When Sr on C's site in 3C-SiC (F-43m) (charge +4) is calculated with HSE (remark: from a small supercell, whose images affect the defect strongly; rough, as an atom is too loosely held to be harmonic), the force constant k of the Sr–Si stretch (4 nearest Si atoms) is 7.8 eV/Å².